DFT results

La2AuCu2 (space group P4/mbm), Co substituting for Cu, 1 in 12 by PBEsol → density of states within about 0.4 eV of the Fermi energy 0.755 states/eV per atom
CoNi2Cu5 (space group #6) by r2SCAN → density of states within about 0.4 eV of the Fermi energy 0.645 states/eV per atom, spin polarization P close to the Fermi level -49.01 %, maximum spin magnetic moment on a single atom 2.016 Bohr magnetons
SrY2Al9 (space group #166) by LDA → density of states within about 0.4 eV of the Fermi energy 0.449 states/eV per atom
Ti4InSiC2 (space group #187), B_{C}, sublattice concentration 1/8 by PBEsol → density of states within about 0.4 eV of the Fermi energy 0.383 states/eV per atom
Zr2AuC (space group #11), neutral V_{Au}, 32-atom supercell by r2SCAN → density of states within about 0.4 eV of the Fermi energy 0.548 states/eV per atom
Au5Cu3 (space group #65), Ni_{Au} (site 1 of 3), sublattice concentration 1/20 by r2SCAN → density of states within about 0.4 eV of the Fermi energy 0.313 states/eV per atom
Y6SiTe3S2 (space group C2/m), neutral Y vacancy (site 2 of 2), 36-atom cell by HSE12s → density of states within about 0.4 eV of the Fermi energy 0.322 states/eV per atom
Na2TiNi2S4 (space group P-1), Co substituting for Ni, 1 in 6 by r2SCAN → density of states within about 0.4 eV of the Fermi energy 0.382 states/eV per atom, spin polarization P close to the Fermi level -55.55 %, cell spin magnetic moment 6.573 Bohr magnetons, maximum spin magnetic moment on a single atom 2.190 Bohr magnetons
Sr3Ag2Zn2P4 (space group #164) by LDA → density of states within about 0.4 eV of the Fermi energy 0.118 states/eV per atom
Ca2Ag7Al3 (space group #10) by LDA → density of states within about 0.4 eV of the Fermi energy 0.407 states/eV per atom
Ca2Pd2Cu (space group #71), neutral V_{Pd}, 30-atom supercell by MS-PBEl → density of states within about 0.4 eV of the Fermi energy 0.367 states/eV per atom
Fe7B3 (space group #186), neutral C_{i}, 40-atom supercell by HSE06 → density of states within about 0.4 eV of the Fermi energy 0.242 states/eV per atom, spin polarization P close to the Fermi level -19.25 %, cell spin magnetic moment 69.59 Bohr magnetons, maximum spin magnetic moment on a single atom 2.921 Bohr magnetons
Pd6AuSn12 (space group R-3), neutral Au interstitial, 38-atom cell by LDA (remark: doubtful) → density of states within about 0.4 eV of the Fermi energy 0.444 states/eV per atom
La4AlSn3 (space group Pmm2) by HSE06 → density of states within about 0.4 eV of the Fermi energy 0.666 states/eV per atom
Ta3CN2 (space group #187), Si_{C}, dopant: Si, 25% by PBEsol → density of states within about 0.4 eV of the Fermi energy 0.325 states/eV per atom
RuO2 (space group Pa-3) by mBEEF → density of states within about 0.4 eV of the Fermi energy 0.499 states/eV per atom
FeRu3Ga2 (space group #38) by PBEsol (remark: doubtful: it relaxed to a cell whose proportions differ from the given one's by over 8%) → density of states within about 0.4 eV of the Fermi energy 0.775 states/eV per atom, spin polarization P close to the Fermi level 4.18 %, maximum spin magnetic moment on a single atom 2.403 Bohr magnetons, formation energy referenced to the Cmcm phases of Fe2Ga and Ru2Ga -8.623 meV atom⁻¹
Hf2Ta4C5 (space group #12), Si_{C} (next to 6 Hf), sublattice concentration 1/15 by PBEsol → density of states within about 0.4 eV of the Fermi energy 0.352 states/eV per atom
Ti2Ta5Nb (space group #139), neutral V_{Ta} (next to 8 Ta), 32-atom supercell by HISS → density of states within about 0.4 eV of the Fermi energy 1.091 states/eV per atom
LaPdGeN (space group P4/nmm) by TM → density of states within about 0.4 eV of the Fermi energy 0.368 states/eV per atom
CuS2 (space group #166), neutral S_{Cu}, 24-atom supercell by MS-PBEl → density of states within about 0.4 eV of the Fermi energy 0.366 states/eV per atom
Sc4RhPdGa2 (space group #166), neutral Ga_{Sc} (next to 4 Ga, 1 Pd and 3 Rh), 32-atom supercell by HSE06 → density of states within about 0.4 eV of the Fermi energy 0.461 states/eV per atom
HfOsAs (space group #157), neutral V_{Hf}, 27-atom supercell by PBEsol → density of states within about 0.4 eV of the Fermi energy 0.384 states/eV per atom
W3ReSe7Te (space group Pm), P substituting for Se (site 1 of 7), 14.3% P by HSEsol (remark: doubtful: the average over energy may be far from the value at the Fermi level itself, and can even change the other way) → density of states within about 0.4 eV of the Fermi energy 0.032 states/eV per atom
MgLi3 (space group #221), Al_{Li}, sublattice concentration 1/24 by r2SCAN → density of states within about 0.4 eV of the Fermi energy 0.389 states/eV per atom
Hf5Si4 (space group P-31m) by HSE12s → density of states within about 0.4 eV of the Fermi energy 0.358 states/eV per atom
NiPt3Si8 (space group #221) by PBEsol → density of states within about 0.4 eV of the Fermi energy 0.338 states/eV per atom, maximum zone-centre vibrational frequency of the computational cell 409.1 1/cm
Zr3SiN (space group #63), In_{Si}, sublattice concentration 1/6 by HSE06 → density of states within about 0.4 eV of the Fermi energy 0.378 states/eV per atom
MgGa6Al (space group P4/mmm), Sn substituting for Ga (next to 8 Ga and 4 Mg), 8.33% Sn by r2SCAN → density of states within about 0.4 eV of the Fermi energy 0.343 states/eV per atom
Hf3Zr3FeBi2 (space group #157), Na_{Zr}, sublattice concentration 1/9 by r2SCAN-L → density of states within about 0.4 eV of the Fermi energy 0.781 states/eV per atom
SrPtZn (space group #62), Pd_{Pt}, sublattice concentration 1/8 by r2SCAN+SOC → density of states within about 0.4 eV of the Fermi energy 0.329 states/eV per atom
Pt5NiAl9 (space group P3m1) by vdW-DF-C09 → density of states within about 0.4 eV of the Fermi energy 0.205 states/eV per atom